First-principles data

## La2Y2ScAl3O12 in P-4
MACE-MPA-0 (machine-learned potential) results
remark: doubtful: the cell and its end members may not have kept one structure
energy of mixing from LaYAl2O6 and LaYSc2O6 in the I-42m structure: 8.826 meV/atom